First-principles data

* borophosphosilicate glass (Si28B6P4O75, B:P:Si = 3:2:14), reaction B-O + H2O → B-OH + H-O of one molecule with one B-O bond, TS for a single representative bond with d(B–O) = 1.37 Å, ∠B–O–Si = 138°, attacked B bonded to 3 O, leaving O to 1 B + 1 Si: r²SCAN+rVV10 (remark: the glass is a bond-switching model) imaginary frequency ν‡ with the rest of the glass network frozen 1075 1/cm, B···O separation of the attacked centre and the leaving atom 1.62 Å, interatomic distance from the attacked B center to the O of the reacting molecule 1.56 Å, distance between the O of the molecule and the transferred H 1.29 Å, O···H distance (leaving atom to transferred atom) 1.16 Å
* amorphous SiCN:H with a hydrogen content of 39 at.% (simulation cell Si36N22C28H54), reaction Si-CH3 + H2 → Si-H + CH4 of one molecule with one Si-CH3 bond, transition-state structure for one Si–C bond (initially 1.87 Å) chosen for its low-lying TS, where the attacked Si has 2 N and 2 C neighbors and the leaving C has 3 H and 1 Si, at 109°, 110° and 114° to the bond: r²SCAN+rVV10 (remark: the glass is a bond-switching model; other bonds change too) imaginary frequency ν‡ with the rest of the glass network frozen 1273 1/cm, Si···C separation of the attacked centre and the leaving atom 2.24 Å, r(Si_attacked–H_mol) for the molecule's attacking atom 1.74 Å, H–H separation between the attacking and transferring atoms of the molecule 1.12 Å, C···H distance (leaving atom to transferred atom) 1.36 Å